Calculated properties

Task: estimate the r2SCAN+rVV10 result for Sn₃Te₂Se in C2/c.
Answer: electrons per atom (filled shells, Sn 5s) 1.9, band centre from the Fermi level (filled shells, Sn 5s) -6.64 eV, electrons per atom (filled shells, Sn 5p) 1.9, electrons per atom (filled shells, Te 5s) 1.8, band centre from the Fermi level (filled shells, Te 5s) -11.89 eV and electrons per atom (filled shells, Te 5p) 4.3

Q: What does r2SCAN meta-GGA give for Ga₃CuSc₂ in Pmm2?
A: The electrons per atom (filled shells, Sc 3d) is 1.9, the band centre from the Fermi level (filled shells, Sc 3d) is -1.90 eV, the electrons per atom (filled shells, Cu 3d) is 9.7, the band centre from the Fermi level (filled shells, Cu 3d) is -3.40 eV, the electrons per atom (filled shells, Ga 4s) is 1.1 and the band centre from the Fermi level (filled shells, Ga 4s) is -7.02 eV.

Q: What does r2SCAN meta-GGA give for ZnAu₂La₅ in I4/mcm?
A: The electrons per atom (filled shells, Zn 3d) is 9.9 and the band centre from the Fermi level (filled shells, Zn 3d) is -6.94 eV.

Task: estimate the r2SCAN meta-GGA result for Sr2ZnO2Cl2 in I4/mmm.
Answer: electrons per atom (filled shells, Zn 3d) 9.9, band centre from the valence band top (filled shells, Zn 3d) -6.22 eV, electrons per atom (filled shells, O 2p) 5.4, band centre from the valence band top (filled shells, O 2p) -3.02 eV, electrons per atom (filled shells, Cl 3p) 5.7 and band centre from the valence band top (filled shells, Cl 3p) -4.53 eV

Q: What does r2SCAN+U give for Mo₃TlRb₂F₁₂ in C2/m?
A: The electrons per atom (filled shells, Mo 4d) is 3.8, the band centre from the valence band top (filled shells, Mo 4d) is -2.80 eV, the electrons per atom (filled shells, F 2p) is 5.6 and the band centre from the valence band top (filled shells, F 2p) is -4.57 eV.

Task: estimate the r2SCAN meta-GGA result for SnGaV₆ in Amm2.
Answer: electrons per atom (filled shells, V 3d) 4.0, band centre from the Fermi level (filled shells, V 3d) -1.79 eV, electrons per atom (filled shells, Ga 4s) 1.2, band centre from the Fermi level (filled shells, Ga 4s) -7.12 eV, electrons per atom (filled shells, Ga 4p) 2.8 and band centre from the Fermi level (filled shells, Ga 4p) -2.92 eV

Task: estimate the r2SCAN meta-GGA result for Mg2TiO4 in Pbam.
Answer: electrons per atom (filled shells, Ti 3d) 1.9, band centre from the valence band top (filled shells, Ti 3d) -3.30 eV, electrons per atom (filled shells, O 2p) 5.2 and band centre from the valence band top (filled shells, O 2p) -2.31 eV

Task: estimate the r2SCAN+U+rVV10 result for NiBr₂ in R3̄m.
Answer: electrons per atom (filled shells, Ni 3d) 8.3, band centre from the valence band top (filled shells, Ni 3d) -3.42 eV, electrons per atom (filled shells, Br 4p) 5.5 and band centre from the valence band top (filled shells, Br 4p) -2.17 eV

Task: estimate the r2SCAN meta-GGA result for AcOBr in P4/nmm.
Answer: electrons per atom (filled shells, Ac 6d) 1.2, band centre from the valence band top (filled shells, Ac 6d) -1.76 eV, electrons per atom (filled shells, Ac 5f) 0.4, band centre from the valence band top (filled shells, Ac 5f) -1.19 eV, electrons per atom (filled shells, O 2p) 4.7 and band centre from the valence band top (filled shells, O 2p) -1.08 eV

Task: estimate the r2SCAN+rVV10 result for SmTlP₂Se₆ in P2₁.
Answer: electrons per atom (filled shells, Tl 6s) 2.0, band centre from the valence band top (filled shells, Tl 6s) -4.01 eV, electrons per atom (filled shells, Tl 6p) 1.0, electrons per atom (filled shells, Sm 5d) 1.8, electrons per atom (filled shells, P 3p) 3.0 and electrons per atom (filled shells, Se 4p) 4.4

Q: What does r2SCAN meta-GGA give for ZnMoNbHf in P4mm?
A: The electrons per atom (filled shells, Zn 3d) is 9.9 and the band centre from the Fermi level (filled shells, Zn 3d) is -7.20 eV.

Task: estimate the r2SCAN+rVV10 result for GeB2O5 in P1.
Answer: electrons per atom (filled shells, O 2p) 4.9 and band centre from the valence band top (filled shells, O 2p) -2.49 eV

Q: What does r2SCAN meta-GGA give for MnCrSb₂ in P3̄m1?
A: The electrons per atom (filled shells, Sb 5p) is 3.8 and the band centre from the Fermi level (filled shells, Sb 5p) is -3.02 eV.

Task: estimate the r2SCAN meta-GGA result for InAuNi₂ in P4/mmm.
Answer: electrons per atom (filled shells, In 5p) 2.4 and band centre from the Fermi level (filled shells, In 5p) -4.25 eV

Q: What does r2SCAN+U give for NiNaHP₂O₇ in P1̄?
A: The electrons per atom (filled shells, Ni 3d) is 8.2, the band centre from the valence band top (filled shells, Ni 3d) is -2.01 eV, the electrons per atom (filled shells, H 1s) is 0.4, the band centre from the valence band top (filled shells, H 1s) is -7.87 eV, the electrons per atom (filled shells, P 3p) is 1.1 and the band centre from the valence band top (filled shells, P 3p) is -5.52 eV.

Task: estimate the r2SCAN meta-GGA result for Y2InSn3 in Cmmm.
Answer: electrons per atom (filled shells, Y 4d) 2.3, band centre from the Fermi level (filled shells, Y 4d) -2.25 eV, electrons per atom (filled shells, In 5s) 1.2, band centre from the Fermi level (filled shells, In 5s) -5.42 eV, electrons per atom (filled shells, In 5p) 1.9 and band centre from the Fermi level (filled shells, In 5p) -3.32 eV

Task: estimate the r2SCAN meta-GGA result for La4ZrN5 in I4.
Answer: electrons per atom (filled shells, La 5d) 1.5, band centre from the Fermi level (filled shells, La 5d) -2.92 eV, electrons per atom (filled shells, La 4f) 0.2, band centre from the Fermi level (filled shells, La 4f) -2.51 eV, electrons per atom (filled shells, Zr 4d) 2.1 and band centre from the Fermi level (filled shells, Zr 4d) -3.32 eV

Task: estimate the r2SCAN meta-GGA result for AlFeTa₄ in P4/mcc.
Answer: electrons per atom (filled shells, Ta 5d) 4.0, band centre from the Fermi level (filled shells, Ta 5d) -1.99 eV, electrons per atom (filled shells, Fe 3d) 6.7, band centre from the Fermi level (filled shells, Fe 3d) -2.53 eV, electrons per atom (filled shells, Al 3p) 2.5 and band centre from the Fermi level (filled shells, Al 3p) -3.03 eV

Q: What does r2SCAN+rVV10 give for ULaNaS₄ in Imma?
A: The electrons per atom (filled shells, La 5d) is 1.7, the electrons per atom (filled shells, La 4f) is 0.2, the band centre from the valence band top (filled shells, La 4f) is -2.55 eV, the electrons per atom (filled shells, U 6d) is 2.3, the electrons per atom (filled shells, U 5f) is 2.8 and the band centre from the valence band top (filled shells, U 5f) is -1.41 eV.

Task: estimate the r2SCAN+rVV10 result for Cs₅Sb₂Br₂ in Cmce.
Answer: electrons per atom (filled shells, Cs 5p) 6.0, band centre from the valence band top (filled shells, Cs 5p) -9.77 eV, electrons per atom (filled shells, Sb 5s) 1.8, band centre from the valence band top (filled shells, Sb 5s) -8.19 eV, electrons per atom (filled shells, Sb 5p) 4.1 and band centre from the valence band top (filled shells, Sb 5p) -1.27 eV

Task: estimate the r2SCAN+rVV10 result for ZrGeTeSe3 in Cmc21.
Answer: electrons per atom (filled shells, Te 5p) 4.0, band centre from the valence band top (filled shells, Te 5p) -3.18 eV, electrons per atom (filled shells, Se 4p) 4.4 and band centre from the valence band top (filled shells, Se 4p) -3.11 eV

Q: What does r2SCAN+U give for KFeAlF6 in C2/c?
A: The electrons per atom (filled shells, K 3p) is 6.0, the band centre from the valence band top (filled shells, K 3p) is -12.38 eV, the electrons per atom (filled shells, Fe 3d) is 6.1, the band centre from the valence band top (filled shells, Fe 3d) is -3.29 eV, the electrons per atom (filled shells, Al 3p) is 0.5 and the band centre from the valence band top (filled shells, Al 3p) is -6.45 eV.

Q: What does r2SCAN meta-GGA give for fluorite-type PrH₂?
A: The electrons per atom (filled shells, Pr 5d) is 2.1, the band centre from the Fermi level (filled shells, Pr 5d) is -2.79 eV, the electrons per atom (filled shells, H 1s) is 1.2 and the band centre from the Fermi level (filled shells, H 1s) is -4.39 eV.

Task: estimate the r2SCAN+rVV10 result for HfLa₃K₃S₈ in R3̄m.
Answer: electrons per atom (filled shells, K 3p) 6.0, band centre from the valence band top (filled shells, K 3p) -12.47 eV, electrons per atom (filled shells, La 5d) 1.7, electrons per atom (filled shells, La 4f) 0.2, band centre from the valence band top (filled shells, La 4f) -0.72 eV and electrons per atom (filled shells, Hf 5d) 2.5